triclinic Cr6O11 (#2) / HSE06, harmonic / average vibrational frequency of oxygen atoms with the HSE06 hybrid functional: 490 cm-1